Calculated properties

r2SCAN meta-GGA run on W on Pd's site in amorphous Pd80Si20, mean over sites (remark: not checked against measurements; a learned potential made the glass; only 2 sites gave a value; sites were chosen for an easy hop of the host's atom) finished: binding energy of the solute–V_Pd pair at neighbouring sites (positive = bound) = -0.27 eV
PBEsol on r2SCAN geometries run on substitutional Hg on the Pd site in amorphous Pd₇₈Cu₆Si₁₆, site-averaged (remark: not checked against measurements; a learned potential made the glass; sites were chosen for an easy hop of the host's atom) finished: binding energy of the solute–V_Pd pair at neighbouring sites (positive = bound) = 0.21 eV
PBEsol on r2SCAN geometries run on substitutional Ir on the Pd site in amorphous Pd₇₈Cu₆Si₁₆, site-averaged (remark: not checked against measurements; a learned potential made the glass; sites were chosen for an easy hop of the host's atom) finished: binding energy of the solute–V_Pd pair at neighbouring sites (positive = bound) = -0.05 eV, migration barrier into a neighboring Pd vacancy = 0.52 eV
r2SCAN meta-GGA run on substitutional Bi on the Pd site in amorphous Pd₇₈Cu₆Si₁₆, site-averaged (remark: not checked against measurements; a learned potential made the glass; only 2 sites gave a value; sites were chosen for an easy hop of the host's atom) finished: binding energy of the solute–V_Pd pair at neighbouring sites (positive = bound) = 0.27 eV, migration barrier into a neighboring Pd vacancy = 0.51 eV
PBEsol on r2SCAN geometries run on substitutional W on the Pd site in amorphous Pd₇₈Cu₆Si₁₆, site-averaged (remark: not checked against measurements; a learned potential made the glass; some hops differ from the host atom's; sites were chosen for an easy hop of the host's atom) finished: binding energy of the solute–V_Pd pair at neighbouring sites (positive = bound) = -0.17 eV